Computed values

* (111) Ta$_{4}$NiAl surface [P4/mcc, #124], no spin: DFT (r2SCAN) electron work function 4.18 eV